{"compound": "amorphous InGaZnO4 of low density (5.24 g/cm³)", "system": "Ga atom (neighbours O at 1.83, 1.88 and 1.91 Å; H at 1.58 Å; nearest metal Zn at 2.70 Å; 1.55 Å from the defect) at an O vacancy holding one H (charge +1; as H on metal; the missing O was bonded to 1 In, 1 Ga and 1 Zn; nearest metals Ga at 1.5 Å, Zn at 2.4 Å, In at 3.3 Å, Zn at 3.4 Å and Zn at 3.4 Å)", "method": "r2SCAN ΔSCF", "remark": "not checked against measurements; a learned potential made the glass; without the cell's charged background, about 0.2 eV higher per unit of positive charge", "Ga 2p chemical shift in binding energy, referenced to the average of all Ga sites in the defect-free film [eV]": 0.18}